Simulation summary

crystal, space group, method, result
Sr3Ga2Ge4, C2/m, r2SCAN, reflectance (450 nm) 43 %; reflectance (550 nm) 40 %; reflectance (633 nm) 37 %; reflectance (650 nm) 36 %
KNaOsF6, P312, r2SCAN, magnetisation 0.15 T
orthorhombic K2GaSb2, Pnma, r2SCAN+rVV10, electron mass (along a) 0.48 m_e; electron mass (along b) 1.5 m_e; electron mass (along c) 1.9 m_e
cubic GdVF6, Fm-3m, r2SCAN+U, "electrons per atom (filled shells, Gd 5d) 0.9; band centre from the valence band top (filled shells, Gd 5d) -5.25 eV; electrons per atom (filled shells, Gd 4f) 7.1; band centre from the valence band top (filled shells, Gd 4f) -3.62 eV; electrons per atom (filled shells, V 3d) 2.9; band centre from the valence band top (filled shells, V 3d) -2.34 eV"
triclinic Na2CuHgCl6, P1, r2SCAN+rVV10, formation energy -1.31 eV per atom
C10H10AuN2O2S8, P21/c, r2SCAN+rVV10, "electrons per atom (filled shells, N 2p) 3.0; band centre from the Fermi level (filled shells, N 2p) -7.19 eV; electrons per atom (filled shells, H 1s) 0.6; band centre from the Fermi level (filled shells, H 1s) -6.16 eV; electrons per atom (filled shells, Au 5d) 9.1; band centre from the Fermi level (filled shells, Au 5d) -5.49 eV"
orthorhombic CrO, Cccm, r2SCAN+U, quadrupole coupling size (O) 0.155 MHz; highest NQR line (O) 0.044 MHz
monoclinic MoAs2S, C2/m, r2SCAN, bulk modulus 69 GPa
hexagonal Ti2PdPtGa2, P-6m2, r2SCAN, net magnetic moment 0.00 μB per atom
VRhIrZn, Pmm2, r2SCAN, bulk modulus 234 GPa
tetragonal Ba3Ga2O6, I4/mmm, r2SCAN shifted to the HSE06 gap, refractive index at long wavelengths 1.99; electronic permittivity 3.95; refractive index at 589 nm 2.05; birefringence at long wavelengths 0.058; birefringence at 589 nm 0.083; onset of direct absorption at 1 per μm 2.94 eV
rhombohedral Ca3Ni3PdO8, R-3m, r2SCAN+U, electron mass (in the ab plane) 0.92 m_e; electron mass (along c) 1.2 m_e
orthorhombic C8H9ClO2, Pnma, r2SCAN+rVV10, distance to the next valence band 0.00 eV
monoclinic HfTiS6, Pm, r2SCAN+rVV10, elastic constant (C11) 116 GPa; elastic constant (C12) 22.9 GPa; elastic constant (C13) 10.9 GPa; elastic constant (C22) 171 GPa; elastic constant (C23) 17.8 GPa; elastic constant (C33) 55.8 GPa
tetragonal Pd7ZnSb2Te2, I4/mmm, r2SCAN, interband ε2 (0.5 eV) 57; interband ε2 (0.75 eV) 52; interband ε2 (1 eV) 45; interband ε2 (1.25 eV) 34; interband ε2 (1.5 eV) 27; interband ε2 (2 eV) 16
orthorhombic Sc5Ni2Te2, Pnma, r2SCAN, elastic constant (C44) 49.6 GPa; elastic constant (C55) 45.0 GPa; elastic constant (C66) 48.5 GPa